Calculated properties

When gaseous TaBr (name: tantalum monobromide) is calculated with PBE0-D3(BJ)//ωB97X-D3(BJ) (remark: not checked against measurements), the anion vertical detachment energy is 1.56 eV.